According to GGA-PBEsol, intermetallic CrFeCoSn (F4̄3m) has a C12 of 188.8 GPa, a C44 of 109.0 GPa, a largest local magnetic moment (spin contribution) of 1.879 μ_B and a Poisson's ratio (Hill) of 0.367.

According to GGA-PBEsol, intermetallic CoPt₂Pd (P4/mmm) has a C12 of 116.3 GPa, a C13 of 188.4 GPa, a C33 of 341.2 GPa, a C44 of 117.8 GPa, a largest local magnetic moment (spin contribution) of 2.016 μ_B and a Poisson's ratio (Hill) of 0.314.

At the GGA-PBEsol level, strontium zinc oxide (Sr₃ZnO) (Pm3̄m) shows a C12 of 27.98 GPa, a C44 of 28.09 GPa, a Poisson's ratio (Hill) of 0.264, a longitudinal sound speed in the polycrystalline material of 3.893 km/s, a polycrystalline shear wave velocity of 2.204 km/s and a Debye temperature (elastic) of 242.4 K.

At the GGA-PBEsol level, ReFe2In (Fm-3m) shows a C12 of 194.6 GPa, a C44 of 82.92 GPa, a Poisson's ratio (Hill) of 0.395, a longitudinal sound speed in the polycrystalline material of 4.601 km/s, a polycrystalline shear wave velocity of 1.919 km/s and a Debye temperature (elastic) of 272.0 K.